According to r²SCAN, a neutral vacant O site (Va_O) in rhombohedral Ba3Sr4O7 (#166) has a vacancy-induced Δμ_tot of 0.00 μB.

According to r²SCAN, a neutral vacant O site (Va_O) in tetragonal CrIrO4 (#109) has a vacancy-induced Δμ_tot of 2.25 μB.